First-principles data

r2SCAN+rVV10 run on Cs3K3GeI8 (R-3m, rhombohedral) finished: E_hull = 53 meV/atom, cohesive energy per atom = 2.80 eV/atom, D_calc = 3.53 g/cm³, DFT+SOC formation energy = -1.402 eV/atom
r²SCAN run on La5Rh2Bi (I4/mcm) finished: minimum La–Rh interatomic distance = 2.94 angstrom, minimum La–Bi interatomic distance = 3.51 angstrom
r2SCAN+rVV10 run on Ac4BiTe3 (I4/mmm, tetragonal) finished: minimum Bi–Ac interatomic distance = 3.35 angstrom, minimum Ac–Te interatomic distance = 3.36 angstrom
r2SCAN+U run on Rb2PuI2Br4 (C2/m, monoclinic) finished: absolute value of the spin moment μS at the Pu site (SOC included) = 3.88 μ_B
HSE06 run on AuSH (Aem2, orthorhombic) finished: calculated lowest direct bandgap = 2.59 eV, calculated SOC-corrected band gap = 2.15 eV, calculated min. direct gap (incl. SOC) = 2.29 eV
r²SCAN run on RuZnSn (I4/mmm) finished: ΔEf = -0.1 eV/atom
r2SCAN+U+rVV10 run on Na2Mn2Br7 (C2/m) finished: ΔEf = -1.2 eV/atom
r²SCAN run on Ti5VIr2 (P-4m2, tetragonal) finished: density of states at the Fermi level = 0.81 per eV per atom
r2SCAN+rVV10 run on LaSnSb3 (Pbcm, orthorhombic) finished: Vzz at the La nucleus = 1.97 ×10²¹ V/m², EFG asymmetry parameter η at the La site = 0.98, absolute value of the nuclear quadrupole coupling constant of lanthanum = 9.81 MHz, highest ν_NQR(La) = 1.88 MHz, Vzz at the Sn nucleus = -6.38 ×10²¹ V/m², EFG asymmetry parameter η at the Sn site = 0.72
r²SCAN run on TiVInC (P63mc) finished: modulus of rigidity = 102 GPa, Young's modulus E = 247 GPa, Poisson ratio (ν) = 0.21, D_calc = 6.63 g/cm³, bulk modulus (K) = 141 GPa, universal anisotropy index A^U = 0.08
r²SCAN run on LiSr3Cd (Cmcm, orthorhombic) finished: partial DOS of Sr 4d states at EF per eV and Sr atom = 1.20, partial DOS of Cd 4d states at EF per eV and Cd atom = 0.007
r²SCAN run on Hf5CN4 (I4/m, tetragonal) finished: minimum Hf–C interatomic distance = 2.25 angstrom, minimum Hf–N interatomic distance = 2.26 angstrom
r2SCAN+U run on Ba2CrO4 (P2_1/m, monoclinic) finished: minimum Cr–O interatomic distance = 1.76 angstrom, minimum Ba–O interatomic distance = 2.64 angstrom
r2SCAN+U run on Sr2PbMnO6 (P21/c) finished: mean atomic volume = 13 Å³ per atom
r²SCAN run on Fe2Ni5 (C2/c, monoclinic) finished: partial DOS of Fe 3d states at EF per eV and Fe atom = 0.67, partial DOS of Ni 3d states at EF per eV and Ni atom = 0.81
r2SCAN+rVV10 run on Ga2Te2Se (Cc, monoclinic) finished: ΔE(VB1–VB2) = 0.38 eV